First-principles data

crystal  symmetry  system  functional  result
Y5HgTe4  I4/m  -  r2SCAN, intrinsic part, bands filled at 300 K  r2SCAN spin Hall conductivity with spin polarization parallel to the spin current 25 ħ/e S/cm; spin-Hall conductivity (SHC) at the r²SCAN level -239 ħ/e S/cm
Ra4Hf3TiO12  P4/mmm  -  G₀W₀@r2SCAN, with spin-orbit coupling where it matters, averaged at 300 K, over all directions  average hole effective mass (G0W0) 2.06 m0
B1 Ir6 Th2  Fm$\bar{3}$m, cubic  -  r²SCAN  enthalpy of formation -0.8 eV/atom
Ba11 Bi14 Mg8  C2/m, monoclinic  gap: HSE06, wavelength: 365, period: 100, width: 30, height: 150  Meep, on r2SCAN  wire-grid polarizer extinction ratio at 365 nm 32.4 dB; wire grid polarizer transmission (365 nm) 65 %